DFT results

* BiPd3 in Pmma: r2SCAN meta-GGA ΔH_f -0.24 eV/atom
* MgBi4S7 in C2/m: r²SCAN+rVV10 volume 24.4 Å³/atom